With DFT-PBEsol, we obtain for Nb2TaTiSi2 (Immm) a DOS near EF (about ±0.4 eV) of 0.573 states/eV per atom and a highest zone-center phonon frequency of the computed cell of 412.0 1/cm. Calculations on Co2Ni4Pt3 (C2/m) with DFT-r2SCAN yield an enthalpy of formation of -0.03 eV/atom. With r2SCAN+D3(BJ), we obtain for WSSe (R3m) (+1.5% (0001) biaxial strain, out-of-plane dimension fixed) a nearest-neighbor distance averaged over all atoms of 2.461 angstrom, a smallest first-neighbour distance of tungsten of 2.423 angstrom and a largest W–ligand distance in the first coordination shell of 2.535 angstrom. With SCAN, we obtain for MgLiCuZn (F-43m) a DOS near EF (about ±0.2 eV) of 0.291 states/eV per atom and an avg. Fermi velocity vF of 11.45 10⁵ m/s. With DFT-r2SCAN, we obtain for Au4MnCu (P2/m) (remark: doubtful: the cell and its end members may not have kept one structure) an excess enthalpy over a mechanical mixture of I4/mmm Au2Cu and I4/mmm Au2Mn of 22.91 meV per atom. With rev-vdW-DF2, we obtain for Na2AgAsS4 (I-4) a reciprocal of the direction-averaged inverse hole effective mass of 1.754 mₑ. With DFT-r2SCAN, we obtain for KMgBi (P4/nmm) (P = 2 GPa) a ΔV/V of -7.189 %. In experiments on LaNi4Cu (Haucke compound, P6/mmm), the band gap is 0 eV (a metal, no gap). With DFT-HSE06, we obtain for LaNi4Cu (F-43m) a theoretical E_gap of 0.00 eV.